Computed values

layered lithium chromite in R$\bar{3}$m, uniaxial strain ε = -0.8% along [0001] by HSE03 (remark: not the ground state) → calculated bandgap 3.80 eV
BaSc2Te4O12 in P-1 by DFT (PBEsol) → optical absorption threshold at 10 per micron 3.621 eV, reflectance at 589 nm 14.79 %, n(589 nm) 2.250, extinction coefficient κ (λ = 589 nm) 0.000, n(193 nm) 1.980, extinction coefficient κ (λ = 193 nm) 1.361